formula & symmetry & system & method & result \\
\hline
hexagonal WMoN$_2$ & P$\bar{6}$m2 & - & HSE06 & N(E) within ~0.4 eV of E$_F$ 0.437 states/eV per atom \\
rhombohedral VAg$_3$Sc$_3$S$_8$ & R$\bar{3}$m & lattice fixed to that of Sc$_3$Ag$_3$VSe$_8$ & PBEsol & N(E) within ~0.4 eV of E$_F$ 0.326 states/eV per atom; spin polarization around the Fermi energy 79.39 %; maximum local spin moment 1.108 μ_B \\